fluorinated monoclinic HfO₂(1̄11) surface with 18.3 F atoms per nm², recoil ejection of HfF from the surface, kick 25° from the outward normal at a random open azimuth to the group HfF as a whole, which has 3 Hf-O and 4 Hf-F bonds to the surface and whose Hf lies 1.78 Å below the highest atom, 1.31 nm² cell at 0 K by r2SCAN => average Hf-O bond length to the surface before the kick 2.10 Å, average Hf-F bond length to the surface before the kick 2.28 Å, Hf-F bond length within the group before the kick 1.88 Å, net Bader (AIM) charge on the group in the pre-recoil state 2.09 e, net atomic charge from Bader analysis of the Hf atom about to be kicked 2.73 e, average net atomic charge (Bader) per F atom bonded to it before the recoil is applied -0.74 e